DFT results

Calculations on VN in Fm3̄m with DFT-PBEsol yield a heat of formation of -1.20 eV atom⁻¹. In the lab, it shows a formation enthalpy of -218 kJ/mol (face centred cubic).

Calculations on ZrTaInC in P6̄m2 with DFT-r2SCAN yield a heat of formation of -0.68 eV atom⁻¹.

Calculations on In₂Ga₃AlSb₆ in P3m1 with DFT-r2SCAN yield a heat of formation of -0.20 eV atom⁻¹.

With DFT-PBE, we obtain for Ti₄TeO₃ in P6̄m2 a heat of formation of -1.60 eV atom⁻¹.

Calculations on In₄GaAlAs₆ in Cm with DFT-r2SCAN yield a heat of formation of -0.42 eV atom⁻¹.

With MACE-MPA-0+D3(BJ) (machine-learned potential), we obtain for BiPTe₂ in P3m1 a heat of formation of 0.02 eV atom⁻¹.

With SevenNet-l3i5+D3(BJ) (machine-learned potential), we obtain for Mg₂SbI in R3m a heat of formation of -0.59 eV atom⁻¹.

With PET-OMat-S (machine-learned potential), we obtain for NiCu2Al6 in P-3m1 a heat of formation of -0.28 eV atom⁻¹.